Simulation summary

Calculations on an isolated pair of neutral He and V atoms (lowest electronic state found) with scalar-relativistic r2SCAN yield an energy of the next electron configuration found above the lowest (0.05 Å apart) of 0.72 eV, an energy of the next electron configuration found above the lowest (0.07 Å apart) of 0.83 eV, an energy of the next electron configuration found above the lowest (0.2 Å apart) of 0.25 eV, an energy of the next electron configuration found above the lowest (0.25 Å apart) of 0.24 eV, an energy of the next electron configuration found above the lowest (0.3 Å apart) of 0.49 eV and an energy of the next electron configuration found above the lowest (0.35 Å apart) of 0.57 eV.

Calculations on the La–Ir pair (neutral atoms, isolated) (minimum-energy electronic state among those found) with scalar-relativistic r2SCAN yield an energy of the next electron configuration found above the lowest (1.3 Å apart) of 0.94 eV, an energy of the next electron configuration found above the lowest (1.4 Å apart) of 0.88 eV, an energy of the next electron configuration found above the lowest (1.5 Å apart) of 0.90 eV and an energy of the next electron configuration found above the lowest (1.6 Å apart) of 0.93 eV.

Calculations on the Be–Cu pair (neutral atoms, isolated) (minimum-energy electronic state among those found) with scalar-relativistic r2SCAN yield an energy of the next electron configuration found above the lowest (0.125 Å apart) of 0.95 eV, an energy of the next electron configuration found above the lowest (0.15 Å apart) of 0.77 eV, an energy of the next electron configuration found above the lowest (0.2 Å apart) of 0.39 eV, an energy of the next electron configuration found above the lowest (0.25 Å apart) of 0.22 eV, an energy of the next electron configuration found above the lowest (0.3 Å apart) of 0.22 eV and an energy of the next electron configuration found above the lowest (0.35 Å apart) of 0.28 eV.

With scalar-relativistic r2SCAN, we obtain for an isolated pair of neutral P and Ni atoms (lowest electronic state found) an energy of the next electron configuration found above the lowest (1.3 Å apart) of 0.23 eV, an energy of the next electron configuration found above the lowest (1.4 Å apart) of 0.02 eV, an energy of the next electron configuration found above the lowest (1.5 Å apart) of 0.17 eV, an energy of the next electron configuration found above the lowest (1.6 Å apart) of 0.24 eV and an energy of the next electron configuration found above the lowest (1.8 Å apart) of 0.16 eV.

Calculations on the Co–Os pair (neutral atoms, isolated) (minimum-energy electronic state among those found) with scalar-relativistic r2SCAN yield an energy of the next electron configuration found above the lowest (0.35 Å apart) of 0.53 eV, an energy of the next electron configuration found above the lowest (0.4 Å apart) of 0.01 eV, an energy of the next electron configuration found above the lowest (0.45 Å apart) of 0.36 eV, an energy of the next electron configuration found above the lowest (0.5 Å apart) of 0.78 eV, an energy of the next electron configuration found above the lowest (0.7 Å apart) of 0.26 eV and an energy of the next electron configuration found above the lowest (0.8 Å apart) of 0.70 eV.

With scalar-relativistic r2SCAN, we obtain for the C–Kr pair (neutral atoms, isolated) (minimum-energy electronic state among those found) an energy of the next electron configuration found above the lowest (0.4 Å apart) of 0.10 eV, an energy of the next electron configuration found above the lowest (0.45 Å apart) of 0.12 eV, an energy of the next electron configuration found above the lowest (0.5 Å apart) of 0.02 eV, an energy of the next electron configuration found above the lowest (0.6 Å apart) of 0.70 eV, an energy of the next electron configuration found above the lowest (0.7 Å apart) of 0.82 eV and an energy of the next electron configuration found above the lowest (2.4 Å apart) of 1 eV.

With scalar-relativistic r2SCAN, we obtain for the C–Fe pair (neutral atoms, isolated) (minimum-energy electronic state among those found) an energy of the next electron configuration found above the lowest (0.8 Å apart) of 0.28 eV, an energy of the next electron configuration found above the lowest (0.9 Å apart) of 0.28 eV, an energy of the next electron configuration found above the lowest (1 Å apart) of 0.69 eV, an energy of the next electron configuration found above the lowest (1.2 Å apart) of 0.71 eV, an energy of the next electron configuration found above the lowest (1.3 Å apart) of 0.24 eV and an energy of the next electron configuration found above the lowest (1.4 Å apart) of 0.84 eV.

With scalar-relativistic r2SCAN, we obtain for the Cs–Re pair (neutral atoms, isolated) (minimum-energy electronic state among those found) an energy of the next electron configuration found above the lowest (1.5 Å apart) of 0.02 eV, an energy of the next electron configuration found above the lowest (1.6 Å apart) of 0.01 eV, an energy of the next electron configuration found above the lowest (1.8 Å apart) of 0.40 eV, an energy of the next electron configuration found above the lowest (2 Å apart) of 0.58 eV, an energy of the next electron configuration found above the lowest (2.2 Å apart) of 0.05 eV and an energy of the next electron configuration found above the lowest (2.4 Å apart) of 0.36 eV.

With scalar-relativistic r2SCAN, we obtain for the F–Ne pair (neutral atoms, isolated) (minimum-energy electronic state among those found) an energy of the next electron configuration found above the lowest (0.07 Å apart) of 0.81 eV, an energy of the next electron configuration found above the lowest (0.2 Å apart) of 0.68 eV, an energy of the next electron configuration found above the lowest (0.25 Å apart) of 0.57 eV, an energy of the next electron configuration found above the lowest (0.3 Å apart) of 0.51 eV, an energy of the next electron configuration found above the lowest (0.4 Å apart) of 0.22 eV and an energy of the next electron configuration found above the lowest (1.8 Å apart) of 0.82 eV.

Calculations on an isolated pair of neutral Co and Cd atoms (lowest electronic state found) with scalar-relativistic r2SCAN yield an energy of the next electron configuration found above the lowest (2.2 Å apart) of 0.16 eV and an energy of the next electron configuration found above the lowest (2.4 Å apart) of 0.11 eV.

Calculations on the Mg–Kr pair (neutral atoms, isolated) (minimum-energy electronic state among those found) with scalar-relativistic r2SCAN yield an energy of the next electron configuration found above the lowest (0.25 Å apart) of 0.15 eV, an energy of the next electron configuration found above the lowest (0.3 Å apart) of 0.80 eV, an energy of the next electron configuration found above the lowest (0.35 Å apart) of 0.74 eV, an energy of the next electron configuration found above the lowest (0.4 Å apart) of 0.73 eV, an energy of the next electron configuration found above the lowest (0.45 Å apart) of 0.73 eV and an energy of the next electron configuration found above the lowest (0.5 Å apart) of 0.73 eV.

Calculations on an isolated pair of neutral B and Hf atoms (lowest electronic state found) with scalar-relativistic r2SCAN yield an energy of the next electron configuration found above the lowest (0.8 Å apart) of 0.22 eV, an energy of the next electron configuration found above the lowest (0.9 Å apart) of 0.09 eV, an energy of the next electron configuration found above the lowest (1 Å apart) of 0.32 eV, an energy of the next electron configuration found above the lowest (1.1 Å apart) of 0.54 eV, an energy of the next electron configuration found above the lowest (1.2 Å apart) of 0.92 eV and an energy of the next electron configuration found above the lowest (1.5 Å apart) of 0.65 eV.

Calculations on an isolated pair of neutral Mo and Xe atoms (lowest electronic state found) with scalar-relativistic r2SCAN yield an energy of the next electron configuration found above the lowest (0.6 Å apart) of 0.24 eV, an energy of the next electron configuration found above the lowest (0.7 Å apart) of 0.02 eV, an energy of the next electron configuration found above the lowest (0.9 Å apart) of 0.49 eV, an energy of the next electron configuration found above the lowest (1 Å apart) of 0.34 eV, an energy of the next electron configuration found above the lowest (1.1 Å apart) of 0.01 eV and an energy of the next electron configuration found above the lowest (1.2 Å apart) of 0.86 eV.

Calculations on an isolated pair of neutral Li and Zr atoms (lowest electronic state found) with scalar-relativistic r2SCAN yield an energy of the next electron configuration found above the lowest (1.2 Å apart) of 0.36 eV, an energy of the next electron configuration found above the lowest (1.3 Å apart) of 0.23 eV, an energy of the next electron configuration found above the lowest (1.4 Å apart) of 0.13 eV, an energy of the next electron configuration found above the lowest (1.5 Å apart) of 0.05 eV, an energy of the next electron configuration found above the lowest (1.6 Å apart) of 0.04 eV and an energy of the next electron configuration found above the lowest (1.8 Å apart) of 0.16 eV.

With scalar-relativistic r2SCAN, we obtain for the H–In pair (neutral atoms, isolated) (minimum-energy electronic state among those found) an energy of the next electron configuration found above the lowest (0.25 Å apart) of 0.38 eV, an energy of the next electron configuration found above the lowest (0.3 Å apart) of 0.51 eV, an energy of the next electron configuration found above the lowest (0.35 Å apart) of 0.59 eV, an energy of the next electron configuration found above the lowest (0.4 Å apart) of 0.57 eV, an energy of the next electron configuration found above the lowest (0.45 Å apart) of 0.56 eV and an energy of the next electron configuration found above the lowest (0.5 Å apart) of 0.55 eV.

With scalar-relativistic r2SCAN, we obtain for the Y–Ba pair (neutral atoms, isolated) (minimum-energy electronic state among those found) an energy of the next electron configuration found above the lowest (1.3 Å apart) of 0.27 eV, an energy of the next electron configuration found above the lowest (1.4 Å apart) of 0.42 eV, an energy of the next electron configuration found above the lowest (1.5 Å apart) of 0.15 eV, an energy of the next electron configuration found above the lowest (1.6 Å apart) of 0.13 eV, an energy of the next electron configuration found above the lowest (1.8 Å apart) of 0.39 eV and an energy of the next electron configuration found above the lowest (2 Å apart) of 0.52 eV.